DFT results

Mg2Sn2GeO8 in C2/m by DFT (r2SCAN) => lattice parameter a 11.67 Å, cell parameter along the b axis 3.095 Å, cell length c 9.843 Å